First-principles data

Compound & Case & Functional & Remark & BE(Hf 4f7/2) relative to E$_{vac}$ of the surface prior to adsorption (single-line experimental calibration) [eV] \\
\hline
OH-terminated m-HfO$_{2}$(-111) (terminal OH: 2.3 nm⁻², bridging OH: 2.3 nm⁻²) & surface Hf atom (bonded to 6 O and H; 1.9 Å below the adsorbate-free surface's top heavy atom) beside intact adsorbed SiH3Cl, surface concentration Γ = 0.76 nm⁻² & r2SCAN ΔSCF on r2SCAN+rVV10 geometries & its lab check passed, but had no case like this; partly dissociated, with a bond stretched by over 18%; its calibration, in a metal, may not carry over; at best metastable, as a reacted form is lower; less sure for a transition metal in a compound & 21.39 \\